DFT results

PrFeSi in P4/nmm, #129; DFT-r2SCAN; maximum atomic-sphere spin moment excluding 4f moments 2.44 μB
SmCrS3 in Pnma, #62; DFT-r2SCAN; maximum atomic-sphere spin moment excluding 4f moments 2.70 μB; altermagnetic stabilisation energy, min E_other − min E_AM -4.7 meV per magnetic atom
HoMnB4 in Pbam, #55; DFT-r2SCAN; maximum atomic-sphere spin moment excluding 4f moments 2.01 μB; mean spin splitting ⟨ΔE_s⟩ of the filled bands (topmost 1 eV) 0.045 eV; average spin splitting in the lowest 1 eV of unoccupied states 0.052 eV; maximal spin polarization P of the charge current 23 %; altermagnetic stabilisation energy, min E_other − min E_AM 2.1 meV per magnetic atom
DyCr2Si2 in I4/mmm; DFT-r2SCAN; maximum atomic-sphere spin moment excluding 4f moments 2.87 μB
DyCrB4 in Pbam, #55; DFT-r2SCAN; maximum atomic-sphere spin moment excluding 4f moments 1.64 μB; altermagnetic stabilisation energy, min E_other − min E_AM -203 meV per magnetic atom
DyCoGe in Pnma, #62; DFT-r2SCAN; maximum atomic-sphere spin moment excluding 4f moments 1.32 μB; altermagnetic stabilisation energy, min E_other − min E_AM -1.2 meV per magnetic atom
Dy3NiAlS7 in P63; DFT-r2SCAN; maximum atomic-sphere spin moment excluding 4f moments 1.36 μB; mean spin splitting ⟨ΔE_s⟩ of the filled bands (topmost 1 eV) 0.025 eV; average spin splitting in the lowest 1 eV of unoccupied states 0.010 eV
Ba3DyRu2O9 in P63/mmc; DFT-r2SCAN; maximum atomic-sphere spin moment excluding 4f moments 1.36 μB; altermagnetic stabilisation energy, min E_other − min E_AM -92 meV per magnetic atom
quadruple perovskite TmCu3Fe4O12 in Im-3; r2SCAN+U; maximum atomic-sphere spin moment excluding 4f moments 3.89 μB
TmCr4Al8 in I4/mmm, #139; DFT-r2SCAN; maximum atomic-sphere spin moment excluding 4f moments 2.86 μB; altermagnetic stabilisation energy, min E_other − min E_AM -206 meV per magnetic atom
Dy2VO5 in P21/c; r2SCAN+U; maximum atomic-sphere spin moment excluding 4f moments 0.71 μB; altermagnetic stabilisation energy, min E_other − min E_AM -1.6 meV per magnetic atom
Nd3FeGaS7 in P63, #173; DFT-r2SCAN; maximum atomic-sphere spin moment excluding 4f moments 3.36 μB; mean spin splitting ⟨ΔE_s⟩ of the filled bands (topmost 1 eV) 0.015 eV; average spin splitting in the lowest 1 eV of unoccupied states 0.008 eV; altermagnetic stabilisation energy, min E_other − min E_AM 0.0 meV per magnetic atom